Computed values

We ran r2SCAN on Sc2LaO4 in Cmcm and found that its interband ε2 (0.5 eV) is 14, its interband ε2 (0.75 eV) is 11, its interband ε2 (1 eV) is 9.4, its interband ε2 (1.25 eV) is 4.8, its interband ε2 (1.5 eV) is 2.4 and its interband ε2 (2 eV) is 0.82.